Computed values

At the r²SCAN+rVV10//rev-vdW-DF2 level, Al(CH3)3F_ads on ruthenium (0001) (remark: the same calculation in rev-vdW-DF2 missed its lab check; a bond is so stretched that an adsorbate may be little more than its pieces; a pose with a barely broken bond is lower; some starts fell apart, so it may be short-lived) shows a formation energy (against Al(s), CH4(g), HF(g) and H2(g)) of -2.11 eV.

According to transition-state theory on HSE06-D3(BJ)//r²SCAN+rVV10, bis(tert-butylimido)bis(dimethylamido)molybdenum adsorbed on a full inhibitor layer of butanal (bound by butanal → C4H8O*; 0.9 per nm²) on amorphous Si3N4 film surface with NH2 and NH site densities of 4.3 and 4.3 nm⁻², respectively (1.16 nm² supercell) (remark: not checked against measurements; crowded by its periodic images; one patch of a glass that a learned potential made; the slab has a lower form; with estimated vibrations) has a Arrhenius activation energy of molecular desorption (250 °C) of 1.22 eV, a log10 of the rate constant of molecular desorption in s⁻¹ (150 °C) of 5.2, a log10 of the rate constant of molecular desorption in s⁻¹ (250 °C) of 8.0 and a log10 of the rate constant of molecular desorption in s⁻¹ (350 °C) of 9.8.

At the BEEF-vdW on rescaled rev-vdW-DF2 geometries level, inward diffusion of B at the Si-terminated C54-TiSi2(111) surface (axes a < b < c, 1.5 B atoms/nm², from its most stable site on the surface to that up to 2.15 Å deep) (remark: not checked against measurements; the clean surface is partly reconstructed) shows an overall barrier (without zero-point energy) of 0.90 eV.

According to r²SCAN-D4/SMD//B3LYP-D4, the aqueous reaction H2O2 + SiH(GeH3)2(SiH3) → H2O + Si(OH)(GeH3)2(SiH3) (undissociated molecules at 1 mol/L in pure water, no explicit solvent) (remark: checked against only a few measurements) has a Gibbs energy of reaction at 25 °C of -391.3 kJ/mol.

At the HSE06 on r²SCAN geometries level, an In atom (bonded to 5 O at 2.03 to 2.29 Å) in low-density a-InGaZnO4 model with ρ = 5.24 g·cm⁻³ (non-defective cell, melt-quench realization 7) (remark: such values missed their lab check, which had only other elements; a learned potential made the glass) shows a quadrupole coupling C_Q of ¹¹⁵In of -140 MHz.

At the RPBE//rev-vdW-DF2 level, the reaction Ni(iPr-dad)2* → Ni(iPr-dad)* + iPr-dad* on Al/Ni-terminated NiAl(110) (iPr-dad: 1,4-diisopropyl-1,4-diazabutadiene) (remark: DFT didn't follow the whole path) shows an energy of the transition state relative to the gas-phase reactant of 1.69 eV.

According to PBEsol, the clean m-HfO2(-111) surface with an adsorbed Zn_2 cluster (lowest-energy structure found, unreacted with the surface) (remark: the same calculation in r2SCAN+rVV10 missed its lab check) has a binding energy per atom against isolated adatoms (positive if bound) of 0.10 eV, an energy to detach one atom as an isolated adatom of 0.19 eV, an energy per atom relative to the bulk metal of 1.11 eV and a binding energy per atom against free atoms (positive if bound) of 0.47 eV.

According to r²SCAN+rVV10 on rescaled rev-vdW-DF2 geometries, atomic H on the W(110) surface (1.8 H atoms/nm², most stable site) (remark: the same calculation in rev-vdW-DF2 missed its lab check on pure metals) has an adsorption energy (H taken from gaseous ½ H2, negative if exothermic) of -0.84 eV.

According to ωB97M-V//ωB97X-D3(BJ), gaseous Ag(OH) (name: hydroxosilver) has a O 2p share of the orbital emptied by vertical ionization of 92 %, a Ag 4d share of the orbital emptied by vertical ionization of 6 % and a root-mean-square radius of the orbital emptied by vertical ionization of 1.1 Å.

According to r²SCAN+rVV10, the etch step (*Si)2(*SiH)SiF + HF(g) → (*Si)2SiF2 + *SiH2 (HF breaking the Si-Si dimer bond; doped with As; As in place of a subsurface Si, two bonds from the site) on Si(100)(2×1) with two H atoms per dimer (one on each Si) (1.18 nm² surface cell) (remark: not checked against measurements; a state is metallic, and so sensitive to the k-mesh; for very heavy doping, and the dopant's effect is uncertain by about 0.1 eV) has a reaction energy (from the separated reactants to the product) of -1.45 eV.

According to HSE06 on r²SCAN+rVV10 geometries, a free-standing Hf0.5Zr0.5O2 slab (parent phase: polar orthorhombic Pca21, orientation: (001), cation layers: 4) (spontaneous polarization along c, Hf/Zr/Hf/Zr plane sequence, 2 H2O/26 Å² adsorbed on each face, 1 H⁺/26 Å² shifted from the + face to the − face) (remark: not checked against measurements; sensitive to the arrangement of H; the k-mesh can miss a band edge) has an ionisation energy (polarization's positive face) of 6.76 eV, an ionisation energy (polarization's negative face) of 6.27 eV, an electron affinity (polarization's positive face) of 1.17 eV, an electron affinity (polarization's negative face) of 0.68 eV and a computed band gap (counting any surface states) of 5.59 eV.

At the B3LYP-D4/C-PCM with no outer waters level, [Fe(C2H5O7P2)(OH)(H2O)3]⁻ dissolved in water (octahedral, sextet, ligand bound by 2 phosphoryl O, protonated at alcohol O and phosphoryl O; ligand, in any protonation state: 1-hydroxyethane-1,1-diphosphonate) shows a O-H bond length of the most positive H of 0.971 Å, a zero-point energy of 481.6 kJ/mol and a coordination number of Fe of 6.